Simulation summary

At the r²SCAN level, FeNiAl2 (space group #123) shows a density of states within about 0.4 eV of the Fermi energy of 0.585 states/eV per atom.
At the r²SCAN level, the point defect Re_Nb in delta′-NbN (space group #194) (substituted fraction x = 1/18) shows a density of states within about 0.4 eV of the Fermi energy of 0.156 states/eV per atom.
According to r2SCAN+D3(BJ)+SOC, the point defect Ti_Hf in HfZrSn (space group #157) (substituted fraction x = 1/9) has a density of states within about 0.4 eV of the Fermi energy of 0.567 states/eV per atom.
According to HSEsol, ZrCoC (space group #189) has a density of states within about 0.4 eV of the Fermi energy of 0.213 states/eV per atom, a spin polarization P close to the Fermi level of 21.36 % and a highest spin magnetic moment among all atomic sites of 1.628 μB.
According to r²SCAN, the point defect W_Zr in Zr3O (space group #167) (dopant: W, 4.17%) has a density of states within about 0.4 eV of the Fermi energy of 0.576 states/eV per atom.
At the GGA-PBEsol level, Si substituting for As in Cu3AsS4 (space group I-42m) (1 in 4) shows a density of states within about 0.4 eV of the Fermi energy of 0.330 states/eV per atom.
At the GGA-PBEsol level, the point defect Pt_Fe in ScFeGe (space group #129) (substituted fraction x = 1/8) shows a density of states within about 0.4 eV of the Fermi energy of 0.943 states/eV per atom, a spin polarization P close to the Fermi level of -31.43 %, a cell spin magnetic moment of 7.085 μB and a highest spin magnetic moment among all atomic sites of 1.403 μB.
According to TASK, the point defect v_Pd⁰ in Ba2Pd6BAs (space group #12) (cell size N_atoms = 30) has a density of states within about 0.4 eV of the Fermi energy of 0.418 states/eV per atom.
According to HSE, the point defect Mn_Ta⁰ in Mg4Ta3MnN8 (space group #166) (cell size N_atoms = 32) has a density of states within about 0.4 eV of the Fermi energy of 0.116 states/eV per atom, a spin polarization P close to the Fermi level of 17.90 %, a cell spin magnetic moment of 12.62 μB and a highest spin magnetic moment among all atomic sites of 4.235 μB.
At the r2SCAN+SOC level, the point defect Ni_Sn in IrSn2 (space group #225) (substituted fraction x = 1/16) shows a density of states within about 0.4 eV of the Fermi energy of 0.478 states/eV per atom.
At the r2SCAN+D3(BJ) level, Ga substituting for Sb in Au2Sb (space group P63/mmc) (1 in 8) shows a density of states within about 0.4 eV of the Fermi energy of 0.347 states/eV per atom.
At the GGA-PBEsol level, the point defect v_C⁰ in Sc4C2F (space group #166) (cell size N_atoms = 28) shows a density of states within about 0.4 eV of the Fermi energy of 0.652 states/eV per atom.
At the r2SCAN+D3(BJ)+SOC level, the point defect F_N (3-fold site) in W2N3 (space group #194) (substituted fraction x = 1/24) shows a density of states within about 0.4 eV of the Fermi energy of 0.308 states/eV per atom.
According to LDA, the point defect In_Pb in Ca5Pb3 (space group #193) (substituted fraction x = 1/12) has a density of states within about 0.4 eV of the Fermi energy of 0.657 states/eV per atom.
According to r2SCAN+SOC, the point defect Ir_Si in Ta2Si (space group #140) (substituted fraction x = 1/8) has a density of states within about 0.4 eV of the Fermi energy of 0.511 states/eV per atom.
According to vdW-DF2, Sc3AsSe2 (space group C2/m) has a density of states within about 0.4 eV of the Fermi energy of 0.544 states/eV per atom.
According to r2SCAN+SOC, the point defect La_i⁰ in LaPd7 (space group #225) (cell size N_atoms = 32) has a density of states within about 0.4 eV of the Fermi energy of 0.588 states/eV per atom.
According to SCAN, Ba2LiAg3In4 (space group #115) has a density of states within about 0.4 eV of the Fermi energy of 0.620 states/eV per atom.
According to r²SCAN, the point defect v_Sn⁰ in CaIrSn (space group #157) (cell size N_atoms = 27) has a density of states within about 0.4 eV of the Fermi energy of 0.439 states/eV per atom.
According to r2SCAN+D3(BJ)-ATM, SrCa2YPt (space group P4/mmm) has a density of states within about 0.4 eV of the Fermi energy of 0.777 states/eV per atom.
At the r2SCAN+SOC level, MgPd7As2Te2 (space group #139) shows a density of states within about 0.4 eV of the Fermi energy of 0.395 states/eV per atom.
According to GGA-PBEsol, the point defect Al_Si (site 4 of 5) in Sn5Ge2Si5 (space group #6) (dopant: Al, 10%) has a density of states within about 0.4 eV of the Fermi energy of 0.170 states/eV per atom.
According to GGA-PBEsol, the point defect Mg_Hf (4-fold site) in Hf3Si2 (space group #127) (substituted fraction x = 1/24) has a density of states within about 0.4 eV of the Fermi energy of 0.624 states/eV per atom.
According to GGA-PBEsol, the point defect v_Pd⁰ (site 5 of 5) in MgSc3Pd12 (space group #123) (cell size N_atoms = 32) has a density of states within about 0.4 eV of the Fermi energy of 0.724 states/eV per atom.
According to HSE, the point defect Sb_Pd in pyrite-type PdSe2 (substituted fraction x = 1/8) has a density of states within about 0.4 eV of the Fermi energy of 0.420 states/eV per atom.
At the HSE12 level, the point defect v_Mo⁰ (site 2 of 4) in Ti3Mo4RuN8 (space group #8) (cell size N_atoms = 32) shows a density of states within about 0.4 eV of the Fermi energy of 0.248 states/eV per atom.
At the MS-PBEl level, C substituting for N in Sc2AlN (space group P63/mmc) (25% C) shows a density of states within about 0.4 eV of the Fermi energy of 0.463 states/eV per atom.
According to r²SCAN, a neutral Cr-on-Pt antisite in CrPt2Al (space group P4/mmm) (32-atom cell) (remark: doubtful: the run may have ended in a false, metastable or unconverged electronic or spin state) has a density of states within about 0.4 eV of the Fermi energy of 0.494 states/eV per atom, a spin polarization P close to the Fermi level of 37.07 % and a cell spin magnetic moment of 33.83 μB.
At the r2SCAN+SOC level, the point defect Cu_Bi⁰ in Pd9CuBi2 (space group #123) (cell size N_atoms = 24) shows a density of states within about 0.4 eV of the Fermi energy of 0.806 states/eV per atom.
According to LDA, a neutral Al-on-Ta antisite (site 2 of 2) in Ta2MoAlN2 (space group P21/m) (24-atom cell) has a density of states within about 0.4 eV of the Fermi energy of 0.266 states/eV per atom.
At the mBEEF level, W substituting for Mo in SrMo6Se8 (space group R-3) (1 in 12) shows a density of states within about 0.4 eV of the Fermi energy of 0.384 states/eV per atom.
At the BEEF-vdW level, Ca2RhAl3 (space group #166) shows a density of states within about 0.4 eV of the Fermi energy of 0.515 states/eV per atom.